Computed values

clean Mo(110) vs. amorphous SiO2 with 4.1 OH/nm², initial uptake of bis(tert-butylimido)bis(dimethylamido)molybdenum after the inhibitor bis(dimethylamino)dimethylsilane (100 Pa; a layer with a one-molecule gap in each cell wherever it stays), precursor at 10 Pa by transition-state theory on r2SCAN+rVV10 (no better than guessing on published processes) (remark: this method missed its lab check on sticking probabilities; first steps on ideal surfaces, not a film's selectivity; one patch of a glass that a learned potential made; the limits are for a further step that takes 1 s or no time; the slab has a lower form; this approach missed its lab check on selectivity; uptake on Mo(110) is rough; uptake on SiO2 is rough) -> lower bound on log10(r_uptake on Mo(110) / r_uptake on SiO2) at 250 °C 5.4, lower bound on log10(r_uptake on Mo(110) / r_uptake on SiO2) at 350 °C 2.7, upper bound for the uptake rate on Mo(110) relative to that on SiO2, as log10, at 250 °C 7.8, upper bound for the uptake rate on Mo(110) relative to that on SiO2, as log10, at 350 °C 8.5